Simulation summary

At the LAK on r²SCAN geometries level, an O atom (bonded to 1 In, 1 Ga and 1 Zn; 3.54 Å from the defect) at interstitial H (charge -1; as a hydroxyl; nearest metals Zn at 2.4 Å, Ga at 2.6 Å, In at 2.7 Å, In at 2.8 Å and Ga at 3.0 Å) in amorphous oxide with a metal composition of In:Ga:Zn = 2:3:1 (remark: such values missed their lab check; a learned potential made the glass; it may ionize in a larger cell; metals trap two of the electrons, and in HSE06 such forms are almost never as stable as charge +1) shows a ¹⁷O NMR quadrupolar coupling parameter C_Q of 3.58 MHz. At the r2SCAN level, the C_{i} defect in m-ZrO2 (net spin 0 μB at charge +4 and 1 μB at charge +3, in a metastable form at charge +4) (remark: one charge is never the lowest (negative U); the host also self-traps holes; such barriers missed their lab check, and real ones can be far lower) shows a height of the crossing point above the initial-state minimum in the configuration coordinate diagram, hole capture at q = +3 of 0.00 eV and a Marcus barrier for hole capture in charge state +3 of 0.00 eV.